Experimentally, NaO4Cl (Cmcm) has a refractive index of 1.4617 (orthorhombic, at 589 nm).
Q: What does PBE give for orthorhombic NaO4Cl in Cmcm?
A: The ε_∞ (isotropic average) is 2.168 and the long-wavelength index of refraction (isotropic average) is 1.472.

As measured, Sc2Si2O7 (C2/m) has a refractive index of 1.809 (thortveitite, single crystal, at 589 nm, greatest principal value).
Q: What does PBEsol give for thortveitite-type scandium pyrosilicate?
A: The ε_∞ (isotropic average) is 3.596 and the long-wavelength index of refraction (isotropic average) is 1.896.

Experiment gives CuGaS2 (I-42d) an electronic permittivity of 6.15 (298 K) and a refractive index of 2.67 (chalcopyrite).
Task: estimate the PBE result for chalcopyrite CuGaS2 in I-42d (remark: doubtful).
Answer: ε_∞ (isotropic average) 8.926 and long-wavelength index of refraction (isotropic average) 2.988

Task: estimate the PBEsol result for γ-phosphorus(V) nitride.
Answer: ε_∞ (isotropic average) 5.318 and long-wavelength index of refraction (isotropic average) 2.306